First-principles data

DFT-LDA predicts that rutile TiO2 ((110) film strained 50% of the way to the lattice of SnO2, space group Ima2, the ideal rutile cell's axes a ≤ b) (remark: the same calculation in PBEsol on the r2SCAN+rVV10 structure missed its lab check; its symmetry isn't settled) has an optical permittivity along a of 7.24, an optical permittivity along b of 7.24 and an optical permittivity along c of 7.86.
DFT (PBEsol) gives rocksalt MgO with 2 Mg replaced by Ba in a supercell of 16 formula units (one quasi-random cell, stress-free, space group Fmm2, pseudocubic axes a ≤ b ≤ c) (remark: the same calculation in PBEsol on the r2SCAN+rVV10 structure missed its lab check; the rock-salt cell is partly reconstructed) an optical permittivity along a of 3.55, an optical permittivity along b of 3.62 and an optical permittivity along c of 3.62.
PBEsol on r2SCAN+rVV10 geometries predicts that La-substituted SrHfO3 perovskite (2 La replacing Sr, 1 Sr vacancy, 8-f.u. cell) (cell relaxed to zero stress, most favorable configuration found, in space group Pm, pseudocubic coordinate system with a ≤ b ≤ c) (remark: this method missed its lab check) has an optical permittivity along a of 4.50, an optical permittivity along b of 4.49 and an optical permittivity along c of 4.51.
DFT-LDA gives the perovskite polymorph of YScO3 (space group Pnma, zero stress, pseudocubic axes with a ≤ b ≤ c) (remark: the same calculation in PBEsol on the r2SCAN+rVV10 structure missed its lab check) an optical permittivity along a of 4.87, an optical permittivity along b of 4.87 and an optical permittivity along c of 4.60.
PBEsol on r2SCAN+rVV10 geometries predicts that the perovskite polymorph of BaSnO3 ((111)-oriented film under +2% biaxial strain, space group R-3m, pseudocubic setting with a ≤ b ≤ c) (remark: this method missed its lab check; functionals give different space groups) has an optical permittivity along a of 5.21, an optical permittivity along b of 5.21 and an optical permittivity along c of 5.32.
DFT (PBEsol) gives a (110) superlattice composed of the perovskites SrTiO3 and LaAlO3 (repeated bilayers of 2 and 2 cation planes, free of stress, P2/m symmetry, pseudocubic axes chosen so that a ≤ b) (remark: the same calculation in PBEsol on the r2SCAN+rVV10 structure missed its lab check) an optical permittivity along a of 5.37, an optical permittivity along b of 5.38 and an optical permittivity along c of 5.43.
DFT (PBEsol) gives anatase TiO2:Sc,Ta (1 Sc and 1 Ta at Ti sites, 16-formula-unit cell) (stress-free orthorhombic cell (Pmm2), most stable ordering examined, axes of the anatase prototype with a ≤ b) (remark: the same calculation in PBEsol on the r2SCAN+rVV10 structure missed its lab check) an optical permittivity along a of 6.57, an optical permittivity along b of 6.54 and an optical permittivity along c of 5.97.
PBEsol on r2SCAN+rVV10 geometries predicts that anatase-type TiO2 containing 1 interstitial H and 1 Ti-site Sc for every 8 formula units (lowest in energy of the configurations sampled, Cm structure relaxed to zero stress, undistorted anatase axes a ≤ b) (remark: this method missed its lab check) has an optical permittivity along a of 6.47, an optical permittivity along b of 6.07 and an optical permittivity along c of 5.82.
DFT-LDA predicts that rutile-structured TiO2 with Ti-site co-substitution of 1 Al and 1 Ta per 8-f.u. supercell (energetically preferred among sampled configurations, (110) thin film coherent with RuO2, Cm structure, axes a ≤ b of the rutile parent cell) (remark: the same calculation in PBEsol on the r2SCAN+rVV10 structure missed its lab check; for one orientation of the dopants) has an optical permittivity along a of 6.64, an optical permittivity along b of 6.64 and an optical permittivity along c of 7.42.
PBEsol on r2SCAN+rVV10 geometries predicts that a (111) superlattice of perovskite SrTiO3 and CaTiO3 (1 and 1 cation planes in turn, stress-free, space group Pmn21, pseudocubic axes a ≤ b ≤ c) (remark: this method missed its lab check) has an optical permittivity along a of 6.30, an optical permittivity along b of 6.22 and an optical permittivity along c of 6.22.
r2SCAN+rVV10 predicts that perovskite SrTiO3 (stress-free, space group Cc, pseudocubic axes a ≤ b ≤ c) (remark: not checked against measurements; its symmetry isn't settled; from finite fields, so perhaps 2-3% low) has an optical permittivity along a of 5.52, an optical permittivity along b of 5.55 and an optical permittivity along c of 5.55.
DFT-LDA predicts that anatase-type TiO2 containing 1 interstitial H and 1 Ti-site In for every 8 formula units (lowest in energy of the configurations sampled, Cm structure relaxed to zero stress, undistorted anatase axes a ≤ b) (remark: the same calculation in PBEsol on the r2SCAN+rVV10 structure missed its lab check) has an optical permittivity along a of 6.62, an optical permittivity along b of 5.92 and an optical permittivity along c of 5.82.
DFT (PBEsol) predicts that anatase-type TiO2 containing 1 interstitial H and 1 Ti-site Nd for every 8 formula units (stress-free P1 structure, lowest-energy arrangement identified, parent anatase axes, a ≤ b) (remark: the same calculation in PBEsol on the r2SCAN+rVV10 structure missed its lab check) has an optical permittivity along a of 5.88, an optical permittivity along b of 6.25 and an optical permittivity along c of 5.68.
DFT-LDA predicts that rutile-structured TiO2 with Ti-site Zr substitution (1 in 8 f.u.) ((110) epi film, biaxial strain 0%, SG C2/m, ideal rutile axes a ≤ b) (remark: the same calculation in PBEsol on the r2SCAN+rVV10 structure missed its lab check; for one orientation of the dopants) has an optical permittivity along a of 6.93, an optical permittivity along b of 6.93 and an optical permittivity along c of 8.22.
PBEsol on r2SCAN+rVV10 geometries predicts that rutile-structured TiO2 with Ti-site Hf substitution (1 in 8 f.u.) ((001) epi film, biaxial strain -2%, SG C2/m, ideal rutile axes a ≤ b) (remark: this method missed its lab check) has an optical permittivity along a of 7.07, an optical permittivity along b of 7.07 and an optical permittivity along c of 8.11.
PBEsol on r2SCAN+rVV10 geometries predicts that Ti-substituted CaTiO3 perovskite (1 Ti replacing Ca, 1 Ca vacancy, 8-f.u. cell) (lowest arrangement found, stress-free, space group Pmm2, pseudocubic axes a ≤ b ≤ c) (remark: this method missed its lab check) has an optical permittivity along a of 6.28, an optical permittivity along b of 6.25 and an optical permittivity along c of 5.55.